{"formula": "Heusler Ag₂InPr", "case": "(111) face", "xc": "DFT-r2SCAN", "surface energy [J/m²]": 1.1}
{"formula": "monoclinic HgSe₂Te", "sg": "P2₁", "case": "(101̄) face", "xc": "r2SCAN+rVV10", "surface energy [J/m²]": 0.3}
{"formula": "AlB", "sg": "R3m", "case": "(0001) surface", "xc": "DFT-r2SCAN", "surface energy [J/m²]": 0.8}
{"formula": "tetragonal MoTa₂", "sg": "I4/mmm", "case": "(102) face", "xc": "DFT-r2SCAN", "surface energy [J/m²]": 3.0}